Compound & Symmetry & System & Method & Result \\
\hline
Ti5Te4 & I4/m & spin-paired calculation & r²SCAN+rVV10 & density 6.49 g/cm³; atomisation energy per atom 4.63 eV atom⁻¹; electronic DOS g(EF) 0.677 per eV per atom \\
Sc2V3O8 & C2/m & - & DFT-r2SCAN & density 4.37 g/cm³; energy above the lowest-energy combination of other phases 7 meV per atom; atomisation energy per atom 6.57 eV atom⁻¹ \\
Ni2Ge & P63/mmc & - & DFT-r2SCAN & density 9.14 g/cm³; energy above the lowest-energy combination of other phases 33 meV per atom; atomisation energy per atom 4.62 eV atom⁻¹; electronic DOS g(EF) 0.60 per eV per atom \\
CuRhTe4 & P21/c & - & r²SCAN0 & density 8.00 g/cm³; energy above the lowest-energy combination of other phases -1 meV per atom \\
Sr2Al2O5 & Ima2 & - & DFT-r2SCAN & density 4.59 g/cm³; energy above the lowest-energy combination of other phases 52 meV per atom; atomisation energy per atom 5.99 eV atom⁻¹ \\
Hf5TaC6 & C2/m & - & DFT-r2SCAN & density 12.98 g/cm³; energy above the lowest-energy combination of other phases -6 meV per atom; atomisation energy per atom 8.17 eV atom⁻¹; electronic DOS g(EF) 0.15 per eV per atom \\
B10F12 & I41/a & - & r²SCAN+rVV10 & density 2.15 g/cm³; energy above the lowest-energy combination of other phases 186 meV per atom; atomisation energy per atom 5.35 eV atom⁻¹ \\
Zr2S & Pnnm & - & DFT-PBEsol & density 6.59 g/cm³; energy above the lowest-energy combination of other phases -28 meV per atom; electronic DOS g(EF) 0.62 per eV per atom \\